Calculated properties

LaNiAl in P2₁/c, Cd on the Al site, on 1 of 8 sublattice sites | DFT (LDA) | density of states within about 0.4 eV of the Fermi level: 0.634 states/eV per atom
(010) MgSc₅N₆ surface in C2/m, 4.7 Å thin film | DFT (r2SCAN) | density of states within about 0.2 eV of the Fermi level: 0.430 states/eV per atom